Computed values

Task: estimate the PBE+D3(BJ) result for a two-dimensional (2D) nanosheet of Ga3S2Se (C2/m, no. 12) (1 monolayer).
Answer: conduction band minimum below the vacuum level 3.83 eV

Task: estimate the DFT (PBEsol) result for Ge2HfPt (1 0 0) (Pmn21, no. 31) (3.8 Å thin film).
Answer: conduction band minimum below the vacuum level 4.12 eV

Task: estimate the DFT (LDA) result for 2H-CSi (10-10) (P63mc, no. 186) (hydrogen-terminated film, 5.3 Å thick).
Answer: conduction band minimum below the vacuum level 1.98 eV

Task: estimate the PBE+D3(BJ) result for AgLiTe (1 1 0) (F-43m, no. 216) (11.5 Å thin film).
Answer: conduction band minimum below the vacuum level 3.20 eV

Q: What does DFT (PBEsol) give for a (110) thin film of AsIn (around 9 angstroms thick, outermost arsenic swapped out for antimony)?
A: The conduction band minimum below the vacuum level is 3.85 eV.

Q: What does DFT (PBEsol) give for beta-Cu2HgI4 (1 0 1) (10.8 Å thin film)?
A: The conduction band minimum below the vacuum level is 4.18 eV.

Task: estimate the PBE0@PBE result for AlAs3GaIn (0 1 0) (Imm2, no. 44) (8.2 Å thin film).
Answer: conduction band minimum below the vacuum level 3.39 eV

Q: What does PBE+D4 give for a two-dimensional (2D) nanosheet of BiSbTe3 (P21/m, no. 11) (1 monolayer)?
A: The conduction band minimum below the vacuum level is 4.23 eV.